Simulation summary

We ran DFT-PBEsol on the [-12-10]-oriented step edge on the (10-10) face of cobalt in P63/mmc, #194 (monolayer-high step on the unreconstructed (20-21) vicinal surface, 7.9 Å wide terraces with closely spaced top two planes, edge termination second lowest in PBEsol energy, with 6-fold coordinated Co as its least coordinated atom) (remark: the same calculation in r2SCAN+rVV10 missed its lab check) and found that its formation energy per step-edge period is 690 meV and its step energy per unit length is 281.0 meV/Å.
We ran RPBE on rescaled PBEsol geometries on the densely packed B-step with triangular microfacets on the Ti termination of the (111) surface of titanium nitride in Fm-3m, #225 ((331) vicinal surface, unreconstructed, single-layer step, terrace 6.0 Å, lowest-energy edge termination in PBEsol at midway chemical potentials, lowest-coordinated atom Ti with 3 neighbours, nonstoichiometric with +0.67 N per period w.r.t. bulk and terraces) (remark: the same calculation in r2SCAN+rVV10 missed its lab check; the unreconstructed terrace may be unstable against steps) and found that its E_step per period (μ halfway between the pure-element limits) is -461 meV, its ledge energy per unit length at the centre of the chemical potential window set by the pure elements is -152.4 meV/Å, its E_step per period (Ti-rich, μ_Ti = μ of pure Ti) is 562 meV and its E_step per period (N-rich, μ_N = μ of pure N) is -1484 meV.